First-principles data

3R-MoS₂, N in an interstitial position / DD-RSH-CAM (remark: a lower state may be missing; this method missed its lab check) / maximum stable charge state 0.00 e / lowest stable net charge -1 e
fluorite CaF₂, S incorporated on the F sublattice / HSE06 hybrid DFT (remark: a further charge may be stable; the carriers may be the host's own; a charge may not be stable; not checked against measurements) / maximum stable charge state 5 e
4H-SiC, Fe incorporated on the C sublattice, on the 2a site with 4 Si neighbours at a mean 1.89 Å / r²SCAN with HSE06 band edges (remark: this method missed its lab check) / maximum stable charge state 3 e
alpha-Ga₂O₃ (#167), Sn incorporated on the Ga sublattice / DD-RSH-CAM (remark: this method missed its lab check) / maximum stable charge state 1 e / lowest stable net charge 0.00 e